r2SCAN ΔSCF on r2SCAN+rVV10 geometries predicts that a C atom (in CH5OSi; bonded to 3 H and Si) of the adsorbed product of the step O-SiHMe(OEt)* + H2O → O-SiHMe(OH)* + EtOH (earlier: SiHMe(OEt)2 binds at O-H and loses OEt as EtOH) on amorphous SiO2 with 4.1 OH per nm² (coverage 0.69 per nm²) (remark: its lab check passed, but had no case like this; one small patch, and a learned potential made the glass; the surface is metastable, as it has a lower form; the product may have lower forms) has a core-level C 1s binding energy (from the vacuum level of the adsorbate-free surface, calibrated to one measured line) of 290.13 eV.